When rock-salt LuTe [Fm-3m] is calculated with r²SCAN+rVV10, the mean Bader basin volume (Lu) is 16.3 Å³ and the mean Bader basin volume (Te) is 37.4 Å³. When Cu₂TeS₃ [Cc] is calculated with r²SCAN, the mean Bader basin volume (Cu) is 13.7 Å³, the mean Bader basin volume (Te) is 23.6 Å³ and the mean Bader basin volume (S) is 23.3 Å³. When ZnIn7 [Fm-3m] is calculated with r²SCAN, the mean Bader basin volume (Zn) is 21.5 Å³ and the mean Bader basin volume (In) is 25.5 Å³. When YNiCu₃ [Cmcm] is calculated with r²SCAN, the mean Bader basin volume (Y) is 15.0 Å³, the mean Bader basin volume (Ni) is 13.8 Å³ and the mean Bader basin volume (Cu) is 15.1 Å³. We ran r²SCAN+rVV10 on CH6GeI3N3 [P21/c] and found that its mean Bader basin volume (Ge) is 19.8 Å³, its mean Bader basin volume (C) is 4.5 Å³, its mean Bader basin volume (N) is 17.6 Å³, its mean Bader basin volume (H) is 3.5 Å³ and its mean Bader basin volume (I) is 50.3 Å³. When RbLiBeH₄ [P2₁/m] is calculated with r²SCAN, the mean Bader basin volume (Rb) is 26.5 Å³, the mean Bader basin volume (Li) is 3.9 Å³, the mean Bader basin volume (Be) is 2.2 Å³ and the mean Bader basin volume (H) is 13.5 Å³. When Rb2Zr6O13 [C2/m] is calculated with r²SCAN, the mean Bader basin volume (Rb) is 26.0 Å³, the mean Bader basin volume (Zr) is 10.6 Å³ and the mean Bader basin volume (O) is 16.2 Å³. When CrFeB [Pnma] is calculated with r²SCAN, the mean Bader basin volume (Cr) is 9.2 Å³, the mean Bader basin volume (Fe) is 9.8 Å³ and the mean Bader basin volume (B) is 8.9 Å³.